Calculated properties

At the r2SCAN level, Nd2O2(CN2) (space group P-3m1) shows a r2SCAN-calculated ε_inf of 3.92.
According to r2SCAN with independent particles and HSE06's gap, CuAlSeS (space group #24) has a polarization anisotropy of the absorption onset of 0.21 eV, an IPA optical dielectric constant of 6.02, a photovoltaic efficiency limit for an absorber thickness of 500 nm of 6.6 % and an α(589 nm) of 0.00 per μm.
At the r2SCAN level, NaAs (space group #14) shows a magnetic moment per atom of 0.00 μB per atom.
At the r2SCAN+rVV10, from the Fermi surface level, La4Sb3S (space group #166) shows an average Drude plasma frequency of 2.57 eV.
At the r2SCAN, with independent particles level, Sc2Cu2In (space group #127) shows a k (film, λ = 365 nm) of 2.08 and a n_film(365 nm) of 2.12.
According to r2SCAN, defect chalcopyrite HgIn2Te4 has a r2SCAN-calculated ε_inf of 9.71. When HgIn2Te4 (defect stannite, I-42m) is measured, the electronic permittivity is 8.53 (single crystal, along c, 300 K, infrared reflectivity).
At the r2SCAN+rVV10 level, the (100) surface plane of SrPt2Cd4 (space group #136) shows a γ_surf of 1.04 J/m^2.
According to r2SCAN, ZrTi2Fe9 (space group #166) has a mean atomic volume of 13.5 Å^3/atom.
According to DD-r2SCANH with spin-orbit coupling, BaIn2F8 (space group #12) has a difference between the lowest direct and fundamental band gaps (E_dir − E_g) in DD-r2SCANH of 0.00 eV.
According to r2SCAN, LiSmMo2O8 (space group P2/c) has a bulk modulus K of 87 GPa.
At the r2SCAN+U level, CrP2O7 (space group #4) (remark: without LO-TO splitting) shows an ω_max(Γ) of 1232 cm^-1.
According to r2SCAN+rVV10, Cs2Pt3Se4 (space group #69) has a bulk modulus K of 28 GPa.
At the r2SCAN level, rock-salt InN (space group Fm-3m) shows a lattice contribution to the thermal conductivity at room temperature, maximized over direction (Boltzmann equation, r2SCAN functional) of 14.48 W/mK.
According to r2SCAN, BaP3 (space group C2/m) has a magnetic moment per atom of 0.00 μB per atom.
At the r2SCAN level, Sc2InAl2 (space group #127) shows a formation energy per atom of -0.45 eV per atom.
According to r2SCAN, the (121) surface of In2TeS4 (space group I4/m) has a γ_surf of 0.33 J/m^2.
According to r2SCAN, the (131) surface plane of Na2HfTe3 (space group #12) has a γ_surf of 0.25 J/m^2.
According to HSE06 with independent particles, MnSiO3 (space group #15) has a HSE06 Abbe number of 58.8, a HSE06 high-frequency dielectric constant in the independent-particle approximation of 2.86 and an α at 193 nm based on the HSE06 electronic structure of 5.62 per μm.
At the derived from AMSET without the carriers' screening of phonons (r2SCAN's bands fitted to HSE06's, with spin-orbit coupling), and from the phonons' Boltzmann equation (r2SCAN+rVV10) level, Cd4TeSe3 (space group Pmm2) shows a peak n-type ZT at 900 K with the lattice thermal conductivity scaled from 300 K of 0.354.
According to r2SCAN, the (102) surface of Mg3ZnTe4 (space group I-42m) has a γ_surf of 0.36 J/m^2.
According to HSE06, beta-HfMo2O8 (space group #15) has a calculated direct gap E_g^dir of 4.45 eV and a calculated band gap with SOC of 4.38 eV.
At the r2SCAN level, ZrMo7 (space group #123) shows a mean atomic volume of 16.2 Å^3/atom.
According to r2SCAN, Zr4InC3 (space group #194) has a mean atomic volume of 15.8 Å^3/atom.
At the ensemble Monte Carlo (on r2SCAN's valleys corrected by HSE06) level, ZnBeSi2N4 (space group Pc) (bands: hse06, direction: fastest, kelvin: 300, field: 100, length: 50) shows an electron peak velocity v_peak of 1.89 10⁷ cm/s, a field E at which electron v_d reaches 90% of v_max of 210 kV/cm, a (v_peak − v_d(2E_peak))/v_peak for electrons of 19 %, an electron v_d (100 kV/cm) of 1.41 10⁷ cm/s, a mean electron energy ⟨E⟩ (F = 100 kV/cm) of 0.071 eV and an average electron transit velocity for the first 50 nm traveled in a 100 kV/cm field of 1.32 10⁷ cm/s.
At the HSE06 level, Sb2TeS2 (space group #160) shows a calculated band gap of 0.86 eV.
At the r2SCAN level, the (101) surface plane of CePtSi2 (space group #63) shows a γ_surf of 1.39 J/m^2.
According to r2SCAN, the (111) surface plane of Rh5Pt2 (space group #12) has a γ_surf of 2.41 J/m^2.
According to HSE06 with spin-orbit coupling where it matters, at 300 K, AgZnGaTe3 (space group Cm) has an n-type DOS effective mass m_d* at the HSE06 level of 0.12 m₀.
According to HSE06, Cd4SeS3 (space group #160) has a calculated direct gap E_g^dir of 1.68 eV.
According to r2SCAN+rVV10, Ba2La3NdCu2O10 (space group Amm2) has a mean atomic volume of 14.9 Å^3/atom.
At the r2SCAN level, the (21-31) surface of YRh5 (space group P6/mmm) shows a γ_surf of 2.00 J/m^2.
According to derived from AMSET without the carriers' screening of phonons (r2SCAN's bands fitted to HSE06's, with spin-orbit coupling), and from the phonons' Boltzmann equation (r2SCAN+rVV10), NaZn2InTe4 (space group #121) has a figure of merit zT at 600 K and optimal hole doping, with κ_l scaled from its 300 K value of 0.578.